Ag2CuSn (P21/m), (010) surface, 6.9 Å film by DFT (PBEsol) => work function φ 4.55 eV